r²SCAN predicts that amorphous 43.9Bi2O3-56.1PbO (mol%) (remark: a learned potential made the glass) has a total dielectric constant (electronic + ionic) of 23.6.
r²SCAN with HSE06's shift gives amorphous 66.7SiO2-23.3Al2O3-10La2O3 (mol%) (remark: a learned potential made the glass) a refractive index at 633 nm of 1.650.
r²SCAN predicts that amorphous 25La2O3-46.2ZrO2-28.7HfO2 (mol%) (remark: a learned potential made the glass) has a total dielectric constant (electronic + ionic) of 23.6.
r²SCAN+rVV10 gives amorphous 54HfO2-21.9Ta2O5-18.2Nb2O5-5.8Y2O3 (mol%) (remark: a learned potential made the glass) a density ρ of 7.203 g/cm^3, a Young modulus of 96.7 GPa, a mean coordination of the cations of 6.01, a bond length (mean) of 2.047 Å and a formation energy per atom (E_form) of -3.28 eV per atom.
r²SCAN with HSE06's shift gives amorphous Hf37Al33Ti30 oxide (remark: a learned potential made the glass) a calculated E_Tauc of 4.27 eV and a refractive index at 633 nm of 2.087.
r²SCAN+D3 gives amorphous Ge40Te49.8Se10.2 (remark: a learned potential made the glass) a formation energy per atom (ΔE_f) of 0.0137 eV per atom.
r²SCAN with HSE06's shift predicts that amorphous Sb38Ge30Te21Se11 (remark: a learned potential made the glass; this method failed a lab check: Tauc gap, between like materials) has a calculated E_Tauc of 0.430 eV.
r²SCAN with HSE06's shift gives amorphous Si0.92Al0.08O0.325N1.09 (remark: a learned potential made the glass) a calculated E_Tauc of 4.79 eV and a refractive index at 633 nm of 1.949.
r²SCAN with HSE06's shift gives amorphous In39Sn39Zn22 oxide (remark: a learned potential made the glass) a refractive index at 633 nm of 2.103.
r²SCAN with HSE06's shift gives amorphous 46HfO2-32BaO-22ZrO2 (mol%) (remark: a learned potential made the glass) a calculated E_Tauc of 5.31 eV and a refractive index at 633 nm of 1.982.
r²SCAN gives amorphous Fe50B26Co24 (remark: a learned potential made the glass) a density ρ of 7.538 g/cm^3, an average number of nearest neighbors per atom of 12.1, a bond length (mean) of 2.421 Å and a formation energy per atom (E_form) of -0.0222 eV per atom.
r²SCAN gives amorphous Si0.56Zr0.23Sr0.16Mg0.05O0.648N0.761 (remark: a learned potential made the glass) a total dielectric constant (electronic + ionic) of 13.0.
r²SCAN gives amorphous Si70Zr23Ca7 oxide (remark: a learned potential made the glass) a total dielectric constant (electronic + ionic) of 6.98.
r²SCAN gives amorphous Si0.6Al0.2B0.2O0.554N0.831 (remark: a learned potential made the glass) a total dielectric constant (electronic + ionic) of 6.97.
r²SCAN predicts that amorphous 56.1SiO2-22Al2O3-22MgO (mol%) (remark: a learned potential made the glass) has a total dielectric constant (electronic + ionic) of 6.28.
r²SCAN with HSE06's shift predicts that amorphous 65.8SnO2-24.2Ga2O3-9.9WO3 (mol%) (remark: a learned potential made the glass) has a calculated E_Tauc of 3.03 eV and a refractive index at 633 nm of 2.013.